DFT results

diamond cubic Si (space group Fd-3m), Sn on Si's site next to interstitial C, charge -1, spin 1/2, about Cs symmetry, nucleus: Sn with 4 Si at 2.55 to 2.63 Å, part of the defect, 3.24 Å from the atom with the most spin by PBEsol on HSE06 geometries (remark: probably depends on the cell's size) → integrated spin magnetization in the atom's Voronoi volume 0.027 electrons
baddeleyite-type HfO2, Ru in an interstitial position (Ru_i), charge +2, spin 1, about Ci symmetry, nucleus: Hf with 7 O at 2.02 to 2.29 Å, 4.73 Å from the atom with the most spin, mean of 2 alike by HSE06 (remark: the ground state is unsure) → integrated spin magnetization in the atom's Voronoi volume 0.005 electrons, p contribution to the site's PAW-sphere spin magnetisation 0.001 electrons, d-projected spin magnetization within the atom's PAW sphere 0.005 electrons
4H-SiC, Cl at the C position (Cl_C), 4H polytype, charge 0, spin 1/2, on the hexagonal site of C, about Cs symmetry, nucleus: Si with 3 C at 1.83 Å, 1 Cl at 2.51 Å and 3 Si at 2.63 to 2.64 Å, with the most spin by HSE06 → integrated spin magnetization in the atom's Voronoi volume 0.334 electrons, net s-electron spin within the atom's projector augmented-wave sphere 0.018 electrons, p contribution to the site's PAW-sphere spin magnetisation 0.136 electrons, d-projected spin magnetization within the atom's PAW sphere 0.016 electrons
alpha-quartz SiO2 (space group P3221), Cr on Si's site, charge 0, spin 1, about C2 symmetry, nucleus: Cr with 4 O at 1.74 Å, part of the defect and with the most spin by HSE06 → integrated spin magnetization in the atom's Voronoi volume 1.807 electrons, net s-electron spin within the atom's projector augmented-wave sphere 0.015 electrons, p contribution to the site's PAW-sphere spin magnetisation 0.006 electrons, d-projected spin magnetization within the atom's PAW sphere 1.804 electrons
β-Si3N4, H–C defect pair (H_i–C_Si), charge 0, spin 1/2, about Cs symmetry, nucleus: Si with 4 N at 1.73 Å, 4.87 Å from the atom with the most spin, mean of 2 alike by r2SCAN on HSE06 geometries (remark: this charge is never the stable one) → integrated spin magnetization in the atom's Voronoi volume 0.001 electrons